Crystal  Functional  Remark  Result
amorphous C59H41 at 1.643 g/cm³  r2SCAN+rVV10  a learned potential made the glass  c$_v$ (harmonic, 500 K) 1.70 J/g·K; c$_v$ (harmonic, 600 K) 1.95 J/g·K
a-(Hf$_{0.6}$Zr$_{0.4}$)O$_2$  DFT (r2SCAN)  a learned potential made the glass  static dielectric constant 21.412
a-Ge–Te–Se (18 at.% Ge, 72 at.% Te and 10 at.% Se)  r2SCAN+rVV10  a learned potential made the glass  mean Born effective charge (BEC) on germanium atoms 2.32 e; mean Born effective charge (BEC) on selenium atoms -1.73 e; mean Born effective charge (BEC) on tellurium atoms -0.32 e
Fe–Co–B metallic glass (82 at.% Fe, 8 at.% Co and 10 at.% B)  DFT (r2SCAN)  a learned potential made the glass  c$_v$ (harmonic, 500 K) 0.463 J/g·K; c$_v$ (harmonic, 600 K) 0.469 J/g·K